First-principles data

formula & system & method & remark & result \\
\hline
(001)Si/Si4O5N2 structure & O atom (bonded to 2 Si at 1.61 to 1.64 Å with an angle of 147°; 2.4 Å from the defect's centre; 0.6 Å into the amorphous Si4O5N2 from the interface) at a regular Si-Si bond with added F (charge 0; spin moment 1 μB; 0.9 Å into the Si from the interface) in a stack & HSE06 ΔSCF & atoms' shifts narrowly missed their lab check; one small model of the interface; the mean of any spin-split line; a bond of the stack has broken & ΔBE(O 1s) vs. the interior mean of defect-free amorphous Si4O5N2 -0.82 eV \\
non-crystalline HfO2 layer over a non-crystalline In2O3 underlayer & O atom (bonded to 3 In at 2.02 to 2.05 Å; 3.1 Å from the defect's centre; 3.0 Å into the amorphous In2O3 from the interface) at an In vacancy with added 3 H (charge +2; 3.5 Å into the amorphous In2O3 from the interface) in a stack & PBEsol ΔSCF on HSE06 geometries & atoms' shifts narrowly missed their lab check; one small model of the interface; includes a wider rearrangement of the stack & O 1s binding energy shift with respect to the same atom without the defect -0.23 eV; O 1s initial-state shift referenced to the same atom without the defect -0.38 eV; final-state (screening) contribution to the O 1s binding energy shift relative to the same atom in the defect-free structure 0.15 eV \\
a-In-Zn-O (cation ratio In:Zn = 1:1) & O atom (neighbours Zn at 1.91 Å (which has 4 O), In at 2.12 Å (5 O), In at 2.13 Å (6 O), In at 2.52 Å (4 O); 3.52 Å from the defect) at an O vacancy holding one H (charge -1; as H on metal; the missing O was bonded to 3 In; nearest metals In at 2.1 Å, In at 2.2 Å, In at 2.3 Å, Zn at 3.1 Å and Zn at 3.2 Å) & LAK ΔSCF on r2SCAN geometries & not checked against measurements; a learned potential made the glass; it may ionize in a larger cell; metals trap two of the electrons, and in HSE06 such forms are almost never as stable as charge +1; without the cell's charged background, about 0.2 eV higher per unit of positive charge & ΔE_B(O 1s) with respect to the pristine-film O average -0.35 eV \\
bare hexagonal La2O3(0001) surface & surface O atom (bonded to H and 3 La; donating an H bond to O; 0.4 Å above the adsorbate-free surface's top heavy atom) beside reacted HCOOH (split into CHO2 (on La) and H (on O)), coverage 0.83 per nm² & r2SCAN ΔSCF on r2SCAN+rVV10 geometries & its lab check passed, but had no case like this; the substrate's O line converged slowly; other products may be lower; a little less sure, as it converged slowly & E_B(O 1s) − E_B(substrate O 1s) 2.65 eV; relaxation contribution to the O 1s chemical shift with respect to the substrate peak 1.39 eV \\
a-Ga-Zn-O (cation ratio Ga:Zn = 1:2) & O atom (of a hydroxyl; neighbours Zn at 1.88 Å (which has 4 O), Zn at 1.90 Å (3 O); H at 0.973 Å; 0.97 Å from the defect) at interstitial H (charge -1; as a hydroxyl; nearest metals Zn at 2.4 Å, Zn at 2.4 Å, Ga at 2.5 Å, Zn at 2.9 Å and Zn at 3.1 Å) & HSE06 ΔSCF on r2SCAN geometries & a learned potential made the glass; metals trap two of the electrons, and in HSE06 such forms are almost never as stable as charge +1; includes a lasting rearrangement of the glass; without the cell's charged background, about 0.2 eV higher per unit of positive charge & ΔE_B(O 1s) with respect to the pristine-film O average 0.64 eV \\
OH-terminated m-HfO2(-111) (terminal OH: 2.3 nm⁻², bridging OH: 2.3 nm⁻²) & O atom (bonded to C, and to 2 Hf of the surface) of intact adsorbed Cr(CO)6, coverage 0.76 per nm² & r2SCAN ΔSCF on r2SCAN+rVV10 geometries & not checked against measurements; a bond of the surface opens; less sure, as electrons probably drifted into a level that the hole pulls down & O 1s XPS chemical shift referenced to the O atom bonded to C in the free Cr(CO)6 molecule -3.13 eV; O 1s BE shift due to final-state effects, referenced to O bound to C in Cr(CO)6 vapor -1.30 eV \\
amorphous Al2O3 between TiN(001) electrodes & O atom (bonded to 3 Al at 1.77 to 1.88 Å; 2.4 Å from the defect's centre; 3.7 Å into the amorphous Al2O3 from the electrode's outer plane) at an O vacancy (2.2 Å into the amorphous Al2O3 from the electrode's outer plane) in a stack & r2SCAN ΔSCF & atoms' shifts narrowly missed their lab check; one small model of the interface; the stack has a lower, rebuilt form & O 1s binding energy shift with respect to the same atom without the defect -0.11 eV \\
Al2O3 on 4H-SiC(0001) & O atom (bonded to 2 Al at 1.71 to 1.77 Å with an angle of 111°; 4.7 Å from the defect's centre; 3.1 Å into the amorphous Al2O3 from the interface at the Si face (0001) of 4H-SiC) at interstitial H (charge -1; 2.9 Å into the amorphous Al2O3 from the interface at the Si face (0001) of 4H-SiC) in a stack & HSE06 ΔSCF & atoms' shifts narrowly missed their lab check; one small model of the interface; includes a wider rearrangement of the stack & O 1s binding energy shift with respect to the same atom without the defect -0.73 eV \\
amorphous 3:2:1 indium-gallium-zinc oxide & O atom (neighbours In at 2.09 Å (which has 5 O), In at 2.10 Å (5 O), In at 2.14 Å (6 O); 2.57 Å from the defect) at interstitial H (charge -1; as H on metal; nearest metals In at 1.8 Å, In at 2.2 Å, Ga at 3.0 Å, Zn at 3.6 Å and In at 3.7 Å) & HSE06 ΔSCF on r2SCAN geometries & not checked against measurements; a learned potential made the glass; usually not the lowest form at this charge; includes a lasting rearrangement of the glass; without the cell's charged background, about 0.2 eV higher per unit of positive charge & ΔE_B(O 1s) with respect to the pristine-film O average -0.77 eV \\
amorphous ZrO2 on amorphous Al2O3 & O atom (bonded to 3 Zr at 1.98 to 2.24 Å; 0.8 Å from the defect's centre; 1.5 Å into the amorphous ZrO2 from the interface) at an O vacancy (charge +2; 1.9 Å into the amorphous ZrO2 from the interface) in a stack & HSE06 ΔSCF & atoms' shifts narrowly missed their lab check; one small model of the interface; includes a wider rearrangement of the stack; atoms move off their sites; the defect has rebonded away from its first site & ΔBE(O 1s) vs. the interior mean of defect-free amorphous ZrO2 0.78 eV \\
α-cristobalite SiO2(101) surface with 4.9 single silanol groups per nm² & O atom (in C10H10O3Sc; bonded to C and O; accepting an H bond from O; one of 2 alike) of the adsorbed product of the step O-Sc(C5H5)2* + O3 → O-Sc(C5H5)(C5H5O3)* (earlier: ScCp3 binds at O-H and loses Cp as CpH), coverage 0.61 per nm² & r2SCAN ΔSCF on r2SCAN+rVV10 geometries & not checked against measurements; the product may have lower forms; less sure, as electrons probably drifted into a level that the hole pulls down & ΔBE(O 1s) vs. O bonded to O in O3(g) -3.04 eV; screening contribution to the O 1s binding energy shift vs. O bonded to O in gaseous O3 -2.10 eV \\
a-In-Ga-O (cation ratio In:Ga = 3:1) & O atom (of a hydroxyl; neighbours In at 2.19 Å (which has 6 O), In at 2.26 Å (7 O), In at 2.26 Å (5 O); H at 0.977 Å; 0.98 Å from the defect) at interstitial H (charge -1; as a hydroxyl; nearest metals In at 2.4 Å, Ga at 2.6 Å, In at 2.6 Å, In at 2.7 Å and In at 2.8 Å) & LAK ΔSCF on r2SCAN geometries & a learned potential made the glass; it may ionize in a larger cell; metals trap two of the electrons, and in HSE06 such forms are almost never as stable as charge +1; without the cell's charged background, about 0.2 eV higher per unit of positive charge & ΔE_B(O 1s) with respect to the pristine-film O average 0.81 eV \\
amorphous 2:1:3 indium-gallium-zinc oxide & O atom (neighbours Zn at 1.95 Å (which has 5 O), In at 2.08 Å (5 O), In at 2.10 Å (5 O); 2.4 Å from the defect) at interstitial H (charge -1; as H on metal; nearest metals In at 1.9 Å, In at 2.5 Å, In at 2.5 Å, Zn at 2.5 Å and Ga at 2.7 Å) & HSE06 ΔSCF on r2SCAN geometries & not checked against measurements; a learned potential made the glass; usually not the lowest form at this charge; without the cell's charged background, about 0.2 eV higher per unit of positive charge & ΔE_B(O 1s) with respect to the pristine-film O average -0.71 eV \\
a-In-Ga-O (cation ratio In:Ga = 1:2) & O atom (neighbours Ga at 1.85 Å (which has 4 O), Ga at 1.92 Å (4 O), Ga at 1.94 Å (5 O)), defect-free, quenched sample 6 & LAK ΔSCF on r2SCAN geometries & not checked against measurements; a learned potential made the glass & ΔE_B(O 1s) with respect to the pristine-film O average 0.28 eV \\
anatase TiO2(001) hydroxylated to 4.7 terminal OH groups/nm² & O atom (in C11H19O2Ti; bonded to C and Ti) of the adsorbed product of the step O-Ti(C5Me5)(OMe)2* + H2O → O-Ti(C5Me5)(OH)(OMe)* + MeOH (earlier: Ti(C5Me5)(OMe)3 binds at O-H and loses OMe as MeOH), coverage 0.78 per nm² & PBEsol ΔSCF on r2SCAN+rVV10 geometries & not checked against measurements; the real surface's full reconstruction is left out; the product may have lower forms & core-level O 1s binding-energy shift (relative to O bonded to C and Ti in gaseous Ti(C5Me5)(OMe)3) 0.65 eV \\
HfO2/SiO2 (IL)/Si(110) & O atom (bonded to 1 Si at 1.62 Å and 1 Hf at 1.95 Å with an angle of 144°; 4.9 Å from the defect's centre; 2.0 Å into the amorphous SiO2 from the SiO2/HfO2 interface nearest the channel's upper face) at an O vacancy (charge 0; 0.6 Å into the amorphous SiO2 from the SiO2/HfO2 interface nearest the channel's upper face) in a stack & HSE06 ΔSCF & atoms' shifts narrowly missed their lab check; one small model of the interface & O 1s core-level shift relative to the mean binding energy inside the defect-free amorphous SiO2 on the channel's upper face -1.13 eV \\